DFT results

* A15 Nb₃Au, As replacing Nb, 1 in 24: HISS average DOS within approximately ±0.4 eV of the Fermi level 0.747 states/eV per atom
* HfAg (space group P4/nmm, tetragonal): GAM E_f 0.03 eV per atom
* Cs₅AuO₂Se (space group P4/mmm, tetragonal), Pt replacing Au, 1 in 4: HSE06 hybrid DFT (remark: doubtful) theoretical widest DOS gap near the Fermi level E_F 1.573 eV
* Rb₂AgVSe₄ (100) (space group Fddd, orthorhombic), 7.4 Å film: DFT (PBEsol) surface energy per unit area 0.76 J/m²